CaPdCu2Ga4 (R-3m) by r²SCAN → L* (CIELAB colour) 79, a* (CIELAB colour) 4, b* value 9, chroma (C*ab) 10